Calculated properties

crystal, case, theory, remark, result
polar Pca2₁ phase of Hf0.5Zr0.5O2 with 6.25 cat.% Ba and compensating vacancies on 3.12% of O sites, "film orientation (111), biaxial strain 0%, alloy model: one Hf15Zr15Ba2O62 SQS, domain state: single, tensor axes: 1 = long axis, 3 = P direction from the fluorite reference", r2SCAN, not checked against measurements, "clamped-film piezoelectric coefficient d33,f along the film normal -5.19 pm/V"
wurtzite ZnO with Cd on 8.33% of the cation sites, "(0001) film at +1% biaxial strain, one quasi-random Zn44Cd4O48 cell, single domain", PBEsol, "the same calculation in r2SCAN+rVV10 missed its lab check; the gap is narrow, which makes responses unsure", "clamped-film piezoelectric coefficient d33,f along the film normal 7.62 pm/V"
"HfO2 (polar orthorhombic, No. 29) doped with Sc and P on 6.25% and 6.25% of the cation sites respectively", "σ = 0, Hf28Sc2P2O64 SQS (one configuration), monodomain, direction 1 = longest axis, direction 3 = +P defined from the fluorite structure", r2SCAN+rVV10, not checked against measurements, "clamped-film piezoelectric coefficient d33,f along c -3.87 pm/V"